Calculated properties

r²SCAN+U gives Al$_3$CrO$_6$ (space group C2/m, no. 12) a calculated band gap of 3.3 eV.

HSE06 hybrid DFT predicts that Cs$_3$Ca$_2$MgBi$_3$ (space group Pmmn, no. 59) has a calculated band gap of 1.4 eV.

DFT-LDA gives FeRuAl$_2$ (space group Fm$\bar{3}$m, no. 225) a calculated band gap of 0.0 eV.

GGA-PBE predicts that LiYAs (space group P4/nmm, no. 129) has a calculated band gap of 0.0 eV.

r²SCAN+U gives ZrMoI$_2$Cl$_5$ (space group Pc, no. 7) a calculated band gap of 2.4 eV.

GGA-PBE gives Cr$_4$SiB$_4$ (space group P$\bar{4}$m2, no. 115) a calculated band gap of 0.0 eV.

r2SCAN meta-GGA predicts that Ti$_4$VAlTe$_2$ (space group I4/mcm, no. 140) has a calculated band gap of 0.0 eV.

DD-r²SCANH with spin-orbit coupling gives K2NiF4-type Sr$_2$HfO$_4$ a calculated band gap of 6.5 eV.

r²SCAN+U predicts that Cs$_4$NiO$_5$ (space group P$\bar{1}$, no. 2) has a calculated band gap of 0.4 eV.

GGA-PBE gives RhTe$_6$Br$_3$ (space group R$\bar{3}$, no. 148) a calculated band gap of 0.2 eV.

GW (G0W0 from r²SCAN) gives NaBeN (space group Cmce, no. 64) (start: r²SCAN) a calculated band gap of 3.1 eV.

HSE06 hybrid DFT gives Ge$_4$TeSe$_3$ (space group P3m1, no. 156) a calculated band gap of 0.2 eV.